Calculated properties

| Crystal | Symmetry | Case | Functional | Remark | Result |
|---|---|---|---|---|---|
| Pb2AgCu3Te6 | No. 1 | - | r²SCAN | - | density of states within about 0.4 eV of the Fermi energy 0.497 states/eV per atom |
| Zn3Ni2CoIr3Y6 | No. 44 | -1.5% uniaxial strain along [001] | r²SCAN | - | density of states within about 0.4 eV of the Fermi energy 0.624 states/eV per atom |
| CoZn2 | No. 12 | - | BEEF-vdW | - | density of states within about 0.4 eV of the Fermi energy 0.888 states/eV per atom |
| Pd12Mn3Mo | No. 123 | at 6 GPa | r²SCAN | - | density of states within about 0.4 eV of the Fermi energy 0.673 states/eV per atom; spin polarisation of the electronic states near the Fermi level 1.35 %; largest single-site spin moment (m_max) 4.108 μB |
| In4Al3P5Bi2 | No. 160 | - | AM05 | - | density of states within about 0.4 eV of the Fermi energy 0.334 states/eV per atom |
| W3RuS4 | P-1 | - | GGA-PBEsol | - | density of states within about 0.4 eV of the Fermi energy 0.450 states/eV per atom; VRH shear modulus G 80.77 GPa; aggregate Young's modulus Y (VRH) 209.1 GPa; Poisson's ratio (Voigt–Reuss–Hill average) 0.294; polycrystalline P-wave velocity 5.175 km/s; polycrystalline shear wave velocity 2.793 km/s |
| SnAu2Sb | No. 74 | - | r²SCAN | doubtful: the k-mesh, or the interpolation on it, may be too coarse | density of states within about 0.4 eV of the Fermi energy 0.414 states/eV per atom; energy per atom referenced to the R-3m atomic arrangement 1.799 meV atom⁻¹ |
| VCuO3 | No. 204 | -1% biaxial strain in the (001) plane | r²SCAN | - | density of states within about 0.4 eV of the Fermi energy 0.484 states/eV per atom; energy relative to the unstrained structure 3.163 meV atom⁻¹; direction-averaged in-plane stress σip (positive for tension) -5.101 GPa |
| AuCu5Mg8Ge2 | No. 12 | at 8 GPa | BEEF-vdW | - | density of states within about 0.4 eV of the Fermi energy 0.274 states/eV per atom |
| Hg3Cr | No. 139 | - | r²SCAN | not the ground state | density of states within about 0.4 eV of the Fermi energy 0.407 states/eV per atom; highest Gamma-point phonon wavenumber of the calculated cell 109.5 cm-1; largest single-site spin moment (m_max) 4.337 μB; orbital moment m_orb of the most strongly magnetic element -0.056 μB |
| Mg2Sc2Pd3Pt9 | Cm | Cm order with 42% unlike pairs | HSE | - | density of states within about 0.4 eV of the Fermi energy 0.620 states/eV per atom |
| Ca2Nb2SnGe | Cmcm | +0.5% uniaxial strain along [010] | GGA-PBEsol | - | density of states within about 0.4 eV of the Fermi energy 0.626 states/eV per atom; energy relative to the unstrained structure 0.152 meV atom⁻¹; stress along the uniaxial loading direction (positive for tension) 0.410 GPa |
| PtSi (platinum silicide) | No. 62 | on the lattice of PuSi | LDA | - | density of states within about 0.4 eV of the Fermi energy 0.452 states/eV per atom |
| TaNb2Ni2Al7 | Cm | +2% biaxial strain in the (100) plane | LDA | - | density of states within about 0.4 eV of the Fermi energy 0.641 states/eV per atom |
| PtPd3Te2Se6 | P1 | - | WC | - | density of states within about 0.4 eV of the Fermi energy 0.412 states/eV per atom |
| HfZr3P4 | P-3m1 | P-3m1 order with 20% unlike pairs | GGA-PBEsol | - | density of states within about 0.4 eV of the Fermi energy 0.291 states/eV per atom; energy per atom referenced to the P3m1 atomic arrangement 0.028 meV atom⁻¹ |
| AlIn5P2As4 | No. 99 | +1% uniaxial strain along [110] | r²SCAN | - | density of states within about 0.4 eV of the Fermi energy 0.418 states/eV per atom |
| Sn3NbS5Se3 | No. 8 | at 1 GPa | LAK | - | density of states within about 0.4 eV of the Fermi energy 0.303 states/eV per atom |
| Al2Ti | No. 141 | - | HSE | - | density of states within about 0.4 eV of the Fermi energy 0.311 states/eV per atom |
| Ti3VO8 | Immm | - | GGA-PBEsol | - | density of states within about 0.4 eV of the Fermi energy 0.308 states/eV per atom; spin polarisation of the electronic states near the Fermi level 79.10 %; largest single-site spin moment (m_max) 0.831 μB |
| SnTi2ZrTe8 | No. 3 | - | MGGAC | - | density of states within about 0.4 eV of the Fermi energy 0.340 states/eV per atom |
| WVO5 | No. 15 | - | r²SCAN | - | density of states within about 0.4 eV of the Fermi energy 0.378 states/eV per atom |
| Sn3Ag4Se8 | No. 166 | -2.4% biaxial strain in the (11-20) plane | HSE | - | density of states within about 0.4 eV of the Fermi energy 0.136 states/eV per atom |
| Zn4Rh8CdMgGe2 | No. 139 | - | optPBE-vdW | - | density of states within about 0.4 eV of the Fermi energy 0.380 states/eV per atom |
| Nb2MnS4Se2 | No. 156 | spins alternating (0001) planes | rVV10 | - | density of states within about 0.4 eV of the Fermi energy 0.658 states/eV per atom; largest single-site spin moment (m_max) 2.549 μB; ΔE vs. FM start 2.70 meV per Mn atom |
| FeTa | No. 221 | spins up-up-down-down | GGA-PBEsol | - | density of states within about 0.4 eV of the Fermi energy 1.035 states/eV per atom; largest single-site spin moment (m_max) 1.011 μB |
| In2GaFe5 | No. 123 | at 15 GPa | GGA-PBEsol | - | density of states within about 0.4 eV of the Fermi energy 1.069 states/eV per atom; spin polarisation of the electronic states near the Fermi level -37.29 %; largest single-site spin moment (m_max) 2.579 μB |
| Al8NbTi3 | No. 8 | +1% uniaxial strain along [010] | BEEF-vdW | - | density of states within about 0.4 eV of the Fermi energy 0.454 states/eV per atom |
| Sn4Mo | No. 121 | - | LDA | - | density of states within about 0.4 eV of the Fermi energy 0.591 states/eV per atom |
| In6PBi2Sb3 | No. 8 | - | LDA | - | density of states within about 0.4 eV of the Fermi energy 0.109 states/eV per atom |
| Mg7Pd2Y3 | No. 166 | - | r²SCAN | - | density of states within about 0.4 eV of the Fermi energy 0.789 states/eV per atom |
| GaRu2Mn | No. 166 | +0.75% biaxial strain in the (10-10) plane | HSE12s | - | density of states within about 0.4 eV of the Fermi energy 0.468 states/eV per atom; largest single-site spin moment (m_max) 4.091 μB |